DFT results

Calculations on FeB-type YPt with r²SCAN+rVV10 yield a net magnetization of 0.0 Bohr magnetons per atom. With r2SCAN, we obtain for WMoB (space group Fmmm) a net magnetization of 0.0 Bohr magnetons per atom. Calculations on As on Te's site in BaTe2O6 (space group Cmcm) with r²SCAN, against HSE06's band edges yield a donor ionization energy of 1.84 eV, an acceptor ionisation energy (E_A − E_V) of 1.53 eV and a deepest defect transition level, from the nearer of the VBM and CBM of 1.53 eV. With r2SCAN, we obtain for HfZr₂(11-20) surface (space group P6/mmm) a surface energy of 2.0 J/m².